Computed values

compound, space group, case, theory, remark, E_surf [J/m^2]
Zr4ReO3(PO4)(P2O7)3, P1, (001) surface, r2SCAN, -, 0.79
(100)-oriented La₃AuN surface, Pnma, -, r2SCAN, -, 0.83
(001)-oriented TlNdTe₄ surface, P4/nbm, -, r2SCAN+rVV10, may be polar, 0.45
Ti3AlC, Pm-3m, (100) surface, r2SCAN+rVV10, -, 2.28
(110)-oriented HfGe₂O₆ surface, Pbcn, -, r2SCAN, -, 1.30
(107)-oriented Nb₂W₃Mo₄ surface, I4/mmm, -, r2SCAN, -, 3.30
Li3TaO4, P2/c, (100) surface, r2SCAN, -, 0.74
Mo8ClF47, I4mm, (001) surface, r2SCAN+rVV10, -, 0.06